Calculated properties

Compound & Symmetry & Theory & ΔH$_{f}$ [eV per atom] \\
\hline
SrTi$_{2}$SnO$_{6}$ & R32, rhombohedral & r2SCAN & -2.91 \\
Mg$_{3}$VS$_{4}$ & I4/mmm, tetragonal & r2SCAN+rVV10 & -1.57 \\
Hf$_{2}$TiO$_{3}$ & P$\bar{6}$2m, hexagonal & HSE06 & -2.61 \\
Gd$_{2}$Fe$_{3}$Ni$_{7}$ & R3m, rhombohedral & r2SCAN & -0.12 \\
tristrontium tungstate (Sr$_{3}$WO$_{6}$) & P2$_{1}$/c, monoclinic & r2SCANh & -2.97 \\
Cu$_{2}$MgGeO$_{4}$ & P2/m, monoclinic & PBEsol & -1.52 \\
RhPt & P2/m, monoclinic & PBEsol & 0.02 \\
BaAgTiTaO$_{6}$ & F$\bar{4}$3m, cubic & HSE06 & -2.64 \\
Cs3InAs2 & Pbca & r2SCAN+rVV10 & -0.60 \\
Rb3MoO4 & Pnma & r2SCAN+U & -1.95 \\
Cu$_{3}$AgP$_{8}$ & P2$_{1}$, monoclinic & PBEsol & -0.12 \\
BaMn$_{2}$Te$_{5}$ & P4/nmm, tetragonal & r2SCAN+rVV10 & -0.69 \\
Rb$_{2}$BaPb$_{2}$UO$_{9}$ & P$\bar{3}$c1, trigonal & HSE06 & -1.96 \\
Ca$_{2}$Hf$_{3}$O$_{8}$ & C2/m, monoclinic & r2SCAN0 & -3.67 \\
CaC$_{6}$ & R$\bar{3}$m, rhombohedral & r2SCAN & -0.06 \\
Sr$_{4}$SnBi$_{4}$ & P$\bar{4}$3n, cubic & r2SCAN+rVV10 & -0.88 \\
Rh3InBi2 & P6/mmm & rev-vdW-DF2 & -0.09 \\
Ni$_{3}$ZnGaGe & P$\bar{6}$m2, hexagonal & r2SCAN & -0.25 \\
Ge$_{31}$Si & P3m1, trigonal & r2SCAN & 0.00 \\
InGeSe & R-3m & HSE06+D3 & -0.39 \\
Na$_{3}$Li$_{2}$SbO$_{5}$ & C2/m, monoclinic & r2SCAN & -1.83 \\
LiSbSe2 & Fd-3m & r2SCAN & -0.70 \\
Po$_{2}$Te$_{3}$ & P3m1, trigonal & r2SCAN+rVV10 & -0.01 \\
LiPtGa & P$\bar{3}$m1, trigonal & PBEsol & -0.71 \\